Formula	Case	Theory	Remark	Mean electrostatic potential at layer 2's atoms minus layer 1's (from the bottom) [mV]	Mean electrostatic potential at layer 3's atoms minus layer 2's (from the bottom) [mV]	Mean electrostatic potential at layer 4's atoms minus layer 3's (from the bottom) [mV]	Mean electrostatic potential at layer 5's atoms minus layer 4's (from the bottom) [mV]
5-layer stack of BN in Ab Ba Ac Ba Ab stacking	stacking order: bottom → top, anions: uppercase	LDA	not checked against measurements	19.6	139.1	-139.1	-19.6